Simulation summary

According to DFT-r2SCAN, PrTi6Sb7O24 (space group P1) has a mass density of 5.50 g/cc and an energy relative to competing phases of 54 meV atom⁻¹. According to DFT-r2SCAN, Sc5Ga2Sb (space group #140) has a mass density of 4.70 g/cc, an energy relative to competing phases of 9 meV atom⁻¹, a cohesion energy of 4.28 eV atom⁻¹ and a N(EF) of 0.83 per eV per atom. According to DFT-r2SCAN, Y5Pt3 (space group #193) has a mass density of 8.94 g/cc, an energy relative to competing phases of 41 meV atom⁻¹, a cohesion energy of 5.75 eV atom⁻¹ and a N(EF) of 0.90 per eV per atom. According to DFT-r2SCAN, TaNb4Ga3 (space group #140) has a mass density of 9.40 g/cc, an energy relative to competing phases of 24 meV atom⁻¹, a cohesion energy of 5.67 eV atom⁻¹ and a N(EF) of 0.57 per eV per atom. According to r2SCAN+rVV10, Zr2O (space group #162) has a mass density of 6.97 g/cc, a cohesion energy of 6.97 eV atom⁻¹ and a N(EF) of 0.335 per eV per atom. At the DFT-r2SCAN level, Mg8V5O16 (space group P1) shows a mass density of 4.00 g/cc, an energy relative to competing phases of 43 meV atom⁻¹ and a cohesion energy of 5.65 eV atom⁻¹. At the DFT-r2SCAN level, Rh2InSn2 (space group #59) (spin-restricted) shows a mass density of 9.53 g/cc, a cohesion energy of 4.36 eV atom⁻¹ and a N(EF) of 0.419 per eV per atom. According to DFT-r2SCAN, Na2W3O9 (space group #164) has a mass density of 7.21 g/cc, an energy relative to competing phases of -1 meV atom⁻¹, a cohesion energy of 6.02 eV atom⁻¹ and a N(EF) of 0.16 per eV per atom. At the DFT-r2SCAN level, Ti2MnCo5B2 (space group P4/mbm) shows a mass density of 7.39 g/cc, an energy relative to competing phases of 32 meV atom⁻¹, a cohesion energy of 5.32 eV atom⁻¹ and a N(EF) of 0.32 per eV per atom. According to DFT-r2SCAN, orthorhombic K3SbS4 has a mass density of 2.59 g/cc, an energy relative to competing phases of -42 meV atom⁻¹ and a cohesion energy of 3.19 eV atom⁻¹. At the DFT-r2SCAN level, Zr(SO4)2 (space group #62) shows a mass density of 3.63 g/cc, an energy relative to competing phases of -108 meV atom⁻¹ and a cohesion energy of 5.16 eV atom⁻¹. Experiment gives it a density of 3.71 g/cm³ (α, single crystal, direct density measurement). According to r2SCAN+rVV10, Sc4HfN4 (space group I4/m) has a mass density of 6.01 g/cc, an energy relative to competing phases of 59 meV atom⁻¹, a cohesion energy of 6.71 eV atom⁻¹ and a N(EF) of 0.26 per eV per atom. At the r2SCANh level, Sr3Zr4V(AsO4)8 (space group C2) shows a mass density of 4.34 g/cc and an energy relative to competing phases of 67 meV atom⁻¹. According to OFR2, TiNiP (space group #62) has a mass density of 6.23 g/cc and a N(EF) of 0.65 per eV per atom. At the DFT-r2SCAN level, CsNaTe (space group #129) shows a mass density of 3.86 g/cc, an energy relative to competing phases of -51 meV atom⁻¹ and a cohesion energy of 2.58 eV atom⁻¹. At the DFT-r2SCAN level, Pd3Pt4Zn (space group #12) shows a mass density of 16.22 g/cc, an energy relative to competing phases of 19 meV atom⁻¹, a cohesion energy of 4.76 eV atom⁻¹ and a N(EF) of 1.19 per eV per atom.